According to r2SCAN meta-GGA, Zr3Bi2Te in #63 has a V/N of 24.8 Å^3/atom. According to r2SCAN meta-GGA, Ba2Co3N2 in #64 has a V/N of 19.6 Å^3/atom.